Computed values

Task: estimate the HSE06 on r²SCAN geometries result for an O atom (bonded to 2 In and 2 Zn at 1.94 to 2.24 Å) in amorphous In-Zn-O with In:Zn = 1:1 (defect-free, quenched sample 1) (remark: such values missed their lab check; a learned potential made the glass).
Answer: ¹⁷O quadrupolar coupling constant C_Q 1.90 MHz

Q: What does r²SCAN+rVV10 give for Si:ZrO2, monoclinic P21/c, with Si on 3.12% of cation sites and uncompensated V_O on 3.12% of O sites (stress-free, one quasi-random Zr31SiO62 cell)?
A: The Q_Bader(Si), mean is 1.90 e, the Q_Bader(Zr), mean is 2.64 e and the Q_Bader(O), mean is -1.35 e.

Task: estimate the r²SCAN result for a Zn atom (bonded to 4 O; 2.38 Å from the defect) at interstitial H (charge -1; as a hydroxyl; nearest metals Zn at 2.4 Å, Ga at 2.4 Å, Zn at 2.6 Å, Ga at 2.9 Å and Zn at 3.2 Å) in amorphous In-Ga-Zn-O (In:Ga:Zn = 1:3:6) (remark: such values missed their lab check; a learned potential made the glass; it may ionize in a larger cell; metals trap two of the electrons, and in HSE06 such forms are almost never as stable as charge +1).
Answer: ⁶⁷Zn C_Q -10.9 MHz and quadrupolar asymmetry 0.58

Task: estimate the r²SCAN ΔSCF on r²SCAN+rVV10 geometries result for a C atom (bonded to 3 H and N; one of 8 alike) of intact adsorbed Zr(NMe2)4 on pristine Ir(111) (coverage 0.98 per nm²) (remark: its lab check passed, but had no case like this).
Answer: binding energy Eb of the carbon 1s level with respect to the Fermi energy after calibration to one experimental line 284.64 eV

Q: What does LC-ωPBE-D3(BJ)/SMD//B3LYP-D4 give for the aqueous cleavage of the Si-Si bond of Si(SiH3)F2-SiH3 (a cluster model of silicon) by HF (2 further explicit waters, etchant at 1 mol/L, associative path) (remark: this method missed its lab check)?
A: The Gibbs free energy barrier at 25 °C (largest rise from the reactants or any preceding minimum) is 105.3 kJ mol⁻¹ and the log10 of the pseudo-first-order Eyring rate constant per bond in s⁻¹ at 25 °C and 1 mol/L etchant is -5.6.

Q: What does HSE06 on r²SCAN geometries give for an O atom (bonded to 2 In and 2 Zn; 3.53 Å from the defect) at an O vacancy holding one H (charge +1; as H on metal; the missing O was bonded to 3 In; nearest metals In at 1.9 Å, In at 2.2 Å, In at 2.3 Å, Ga at 2.9 Å and Ga at 3.5 Å) in InGaZnO4 quenched into the amorphous state at 3 K ps⁻¹ (remark: such values missed their lab check; a learned potential made the glass; the sign means little, as η is near 1)?
A: The ¹⁷O quadrupolar coupling constant C_Q is -1.21 MHz.

Task: estimate the DD-RSH-CAM result for C_Hf in ferroelectric orthorhombic HfO2.
Answer: nearest-neighbour C–O distance, charge state +4 1.23 Å, C displacement from the ideal lattice site, charge state +4 1.16 Å, nearest-neighbour C–O distance, charge state +3 1.25 Å, C displacement from the ideal lattice site, charge state +3 1.29 Å, nearest-neighbour C–O distance, charge state +2 1.25 Å and C displacement from the ideal lattice site, charge state +2 1.30 Å

Q: What does scalar-relativistic LDA give for the isolated neutral Cr–Mn diatomic system (lowest electronic state found, relative to the separate atoms) (remark: not checked against measurements)?
A: The E_int at R = 1.1 Å is 23.14 eV, the E_int at R = 1.2 Å is 10.07 eV, the E_int at R = 1.3 Å is 3.000 eV, the E_int at R = 1.4 Å is -0.506 eV, the E_int at R = 1.5 Å is -1.936 eV and the E_int at R = 1.6 Å is -2.246 eV.

Task: estimate the harmonic transition-state theory on optB88-vdW//rev-vdW-DF2 result for cleavage of hydrogen from surface-bound C2H5, with CH3CH and H both staying adsorbed, on Al3Ta(110) terminated by aluminum (remark: the same calculation in rev-vdW-DF2 missed its lab check on barriers).
Answer: 200 °C forward rate constant, log10(k/s⁻¹) -4.2, 300 °C forward rate constant, log10(k/s⁻¹) -1.3, 400 °C forward rate constant, log10(k/s⁻¹) 0.7 and log10 kb (s⁻¹ per site, unit coverages) at 300 °C 3.4

Q: What does GGA-PBEsol give for adsorbed atomic O on the (111) surface of Rh [Fm-3m] (unreconstructed, with the B step (close-packed, with a triangular microfacet), on the vicinal (332) surface with terraces 12.3 Å wide, one O per 8.0 Å of step, with O in the terrace's middle, in an hcp hollow, bonded to 3 Rh of the terrace)?
A: The height relative to the unrelaxed terrace is 1.19 Å and the shortest oxygen-rhodium distance is 1.97 Å.

Task: estimate the r²SCAN result for a Ga atom (neighbours O at 1.89, 1.90 and 1.99 Å; nearest metal Ga at 2.97 Å; 1.96 Å from the defect) with the most spin in its sphere at an O vacancy holding one H (charge 0; as H on metal; the missing O was bonded to 2 Ga and 1 Zn; nearest metals Ga at 1.9 Å, Ga at 2.0 Å, Zn at 2.3 Å, Ga at 3.2 Å and Ga at 3.3 Å) in amorphous Ga-Zn oxide (Ga:Zn = 5:1) (remark: a learned potential made the glass; it may ionize in a larger cell; this form is never the stable one in HSE06).
Answer: s-like net spin within the atom's PAW radius 0.241 electrons, np↑ − np↓ within the atomic PAW sphere 0.142 electrons and on-site d spin population (PAW sphere) -0.005 electrons

Task: estimate the ωB97M-V//ωB97X-D3(BJ) result for electron-impact ion-pair formation from gas-phase HOCH2CH2OH giving HOCHCH2OH⁺ and H⁻ (parent molecule: ethylene glycol) (remark: not checked against measurements).
Answer: 0 K thermochemical threshold energy 9.77 eV